First-principles data

Q: What does DFT-PBEsol give for sphalerite-type AlN with Mg and Sn occupying 25% and 25% of the cation sublattice, respectively (stress-free, one quasi-random Al24Mg12Sn12N48 cell) (remark: not checked against measurements)?
A: The lattice parameter a is 4.593 Å.

Task: estimate the DFT-PBEsol result for zinc and silicon co-doped GaN, hexagonal BN-like polymorph with planarity enforced, 8.33% and 8.33% of cation sites respectively (clamped to the wurtzite phase's (0001) plane at 0% biaxial strain, one quasi-random Ga40Zn4Si4N48 cell) (remark: not checked against measurements).
Answer: lattice parameter a 3.168 Å and unit-cell dimension along the c axis 5.007 Å

Q: What does r2SCAN+rVV10 give for rock-salt AlN co-doped with 12.5 at.% Be and 12.5 at.% Zr (cation basis) (stress-free, one quasi-random Al36Be6Zr6N48 cell) (remark: not checked against measurements)?
A: The lattice parameter a is 4.133 Å.

Q: What does r2SCAN+rVV10 give for anatase TiO2:Lu,H (1 Lu replacing Ti, 1 interstitial H, 16-formula-unit cell) (lowest arrangement found, stress-free, space group Pm, the ideal anatase cell's axes a ≤ b) (remark: not checked against measurements)?
A: The lattice parameter a is 3.793 Å, the lattice parameter b is 3.796 Å, the length of lattice vector c is 9.661 Å, the volume per formula unit is 34.77 Å3 and the max. cell-angle deviation from 90° is 0.3 degrees.

Task: estimate the DFT-PBEsol result for the polar Pca2₁ phase of HfO2 with 6.25 cat.% La and compensating vacancies on 1.56% of O sites ((001) film at 0% biaxial strain, one quasi-random Hf30La2O63 cell) (remark: not checked against measurements).
Answer: lattice parameter a 5.259 Å, lattice constant b 5.044 Å and unit-cell dimension along the c axis 5.088 Å

Q: What does DFT-PBEsol give for Al0.67Sc0.33N with 16.7% cation-site Y doping in the layered-hexagonal (h-BN-type) phase, layers held planar (clamped to the wurtzite phase's (0001) plane at 0% biaxial strain, one quasi-random Al24Sc16Y8N48 cell) (remark: not checked against measurements)?
A: The lattice parameter a is 3.413 Å and the unit-cell dimension along the c axis is 4.595 Å.

Q: What does DFT-PBEsol give for an anatase TiO2 supercell of 16 formula units containing 3 substitutional B (Ti site) and 1 interstitial B (lowest arrangement found, stress-free, space group P1, the ideal anatase cell's axes a ≤ b) (remark: not checked against measurements)?
A: The lattice parameter a is 3.801 Å, the lattice parameter b is 3.820 Å, the length of lattice vector c is 9.327 Å, the volume per formula unit is 33.84 Å3 and the max. cell-angle deviation from 90° is 1.6 degrees.

Q: What does r2SCAN+rVV10 give for layered hexagonal (held flat) AlN with Mg on 8.33% of the cation sites and Si on 8.33% of the cation sites (clamped to the wurtzite phase's (0001) plane at 0% biaxial strain, one quasi-random Al40Mg4Si4N48 cell) (remark: not checked against measurements)?
A: The lattice parameter a is 3.109 Å and the unit-cell dimension along the c axis is 4.407 Å.